Simulation summary

HfO₂ + 6.25 at.% Tb (cation basis), orthorhombic Pbca, antipolar, with 1.56% of O sites empty to balance the dopant charge, 0 GPa, Hf₃₀Tb₂O₆₃ quasirandom supercell, single configuration by r²SCAN+rVV10 -> effective number of nearest neighbors of Tb 6.9, mean bond distance of Tb to its bonded neighbours 2.303 Å, effective number of nearest neighbors of Hf 6.7, mean bond distance of Hf to its bonded neighbours 2.128 Å, effective number of nearest neighbors of O 3.4, mean bond distance of O to its bonded neighbours 2.133 Å